Calculated properties

With r²SCAN+rVV10, we obtain for orthorhombic VRh$_{5}$ [Amm2] an atomic volume of 13.4 Å^3/atom. Calculations on a neutral vacant Hg site (VHg) in rhombohedral NiHgF$_{6}$ [R$\bar{3}$] (32-atom supercell) with DD-r²SCANH yield a calculated width of the largest electronic gap close to E$_{F}$ of 2.277 eV, a calculated E$_{LUMO}$ − E$_{HOMO}$ of 0.000 eV, a total spin moment per cell of 2 μB and a largest local magnetic moment (spin contribution) of 0.267 μB. With rMS-RPBEl, we obtain for BaMg2AuSi [I4mm] a N(E) within ~0.4 eV of E$_{F}$ of 0.407 states/eV per atom. Calculations on C substituting for P in Li5PS [P4/mmm] (1 in 8) with r2SCAN yield a unit-cell parameter a of 4.032 Å, a c of 5.978 Å, a mean dopant–neighbour distance over the 12 closest atoms of 2.577 Å and a volumetric strain based on volume per atom of -1.739 %. Calculations on Co substituting for Ni (site 1 of 2) in Ni3AgAl4 [P4/mmm] (1 in 12) with GAM (remark: doubtful: it includes the strain energy of another functional's geometry) yield a substitutional energy of 0.43 eV. With rVV10, we obtain for As substituting for Se (AsSe) (next to 1 Mo and 2 Nb) in monoclinic NbMo$_{3}$S$_{6}$Se$_{2}$ [Pm] (site fraction 1/4) a N(E) within ~0.4 eV of E$_{F}$ of 0.339 states/eV per atom. With HSE06, we obtain for Ag substituting for In (AgIn) in rock-salt InTe (site fraction 1/16) a N(E) within ~0.4 eV of E$_{F}$ of 0.351 states/eV per atom. Calculations on a 2D sheet of rhombohedral CrSb$_{3}$S$_{8}$ [R$\bar{3}$m] (1-layer slab) with HSE03 (remark: doubtful: this k-mesh is coarse for a metal) yield a work function Φ of 5.52 eV. With rVV10, we obtain for a 2D sheet of monoclinic Sb$_{2}$CrS$_{6}$ [C2/m] (2 ML) a N(E) within ~0.2 eV of E$_{F}$ of 0.365 states/eV per atom, a spin polarization near E$_{F}$ of -40.11 % and a largest local magnetic moment (spin contribution) of 2.443 μB. With MACE-MPA-0 (machine-learned potential), we obtain for rhombohedral MgPbSe$_{2}$ [R3m] a bulk modulus B of 49 GPa. With rVV10, we obtain for a 2D sheet of 2H-VSe$_{2}$ [P6$_{3}$/mmc] (1-layer slab) a largest local magnetic moment (spin contribution) of 0.998 μB, a MAE per atom (> 0 for easy axis) of -0.173 meV/atom, an areal magnetocrystalline anisotropy energy density of the film (easy axis positive) of -0.841 mJ/m² and an orbital magnetic moment of the most magnetic element of -0.006 μB. With HSE12s+SOC, we obtain for the (110) surface of Hf2VC3 [I4/mmm] (6.7 Å film) a calculated E$_{gap}$ of 0.00 eV. With SevenNet-0 (machine-learned potential), we obtain for tetragonal BaAg$_{2}$O$_{2}$ [I4$_{1}$/amd] a ΔH$_{f}$ of -1.18 eV per atom. With PBEsol, we obtain for the (100) surface plane of monoclinic TaIrO$_{4}$ [C2/m] (11.9-Å-thick slab) an IP of 6.27 eV. With HSE06, we obtain for the (001) surface plane of cubic LaCrF$_{6}$ [Fm$\bar{3}$m] (8.4-Å-thick slab) a total magnetic moment per atom of 0.38 μB/atom. Calculations on the (010) surface plane of monoclinic Sc$_{3}$BiS$_{6}$ [P2$_{1}$/m] (7.5-Å-thick slab) with HSE06 yield a calculated E$_{gap}$ of 2.52 eV. Calculations on the (100) surface of CoNi3Al3 [Imm2] (6.6 Å film) with PBEsol yield a calculated E$_{gap}$ of 0.00 eV. Calculations on the (0001) surface plane of hexagonal Mn [P6$_{3}$/mmc] (5.9-Å-thick slab) with LDA yield a N(E) within ~0.2 eV of E$_{F}$ of 1.794 states/eV per atom. Calculations on the (11$\bar{2}$0) surface plane of NiAs-type TiSe [P6$_{3}$/mmc] (5.0-Å-thick slab) with r2SCAN yield an average nearest-neighbor distance of 2.493 Å, a distance between the top and bottom atomic planes of the slab of 3.807 Å and a shortest interatomic distance of 2.441 Å. Calculations on monoclinic Pb$_{8}$S$_{2}$Te$_{5}$Se [P2/m] with PBEsol (remark: doubtful: the gap is so narrow that the bands may be inverted) yield a directional harmonic mean hole mass ⟨1/m$_{h}$*⟩⁻¹ of 0.097 m₀. Calculations on orthorhombic ZrIrGa$_{2}$ [Cmcm] with PBEsol yield a bulk modulus B of 164 GPa. Calculations on hexagonal Nb$_{4}$Co$_{3}$ [P6/mmm] with r²SCAN+rVV10 yield a calculated E$_{gap}$ of 0.00 eV. With vdW-DF3-opt2, we obtain for a neutral Si antisite on the Ge site (SiGe) (site 4 of 7) in monoclinic Ge$_{7}$Si$_{2}$C$_{3}$ [Cm] (36-atom supercell) a N(E) within ~0.4 eV of E$_{F}$ of 0.070 states/eV per atom. Calculations on Pd substituting for Cu (PdCu) in orthorhombic Pt$_{5}$Cu$_{2}$Ga [Pbam] (site fraction 1/8) with PET-OMAD-S (machine-learned potential) yield a substitutional energy of 0.28 eV.